First-principles data

With DFT (r2SCAN), we obtain for a Ga atom (bonded to 5 O; 3.65 Å from the defect) at an O vacancy holding one H (charge +1; as H on metal; the missing O was bonded to 3 Ga; nearest metals Ga at 1.7 Å, Ga at 1.9 Å, Ga at 2.8 Å, Ga at 2.9 Å and Ga at 3.2 Å) in a-Ga2O3 (remark: not checked against measurements; a learned potential made the glass; without the cell's charged background, about 0.2 eV higher per unit of positive charge; with the core hole its sign may differ) an initial-state Ga 1s core-level binding energy shift relative to the Ga average in the defect-free film of -0.15 eV and an initial-state gallium 1s core-electron binding energy minus that of the same atom without the defect of 0.01 eV.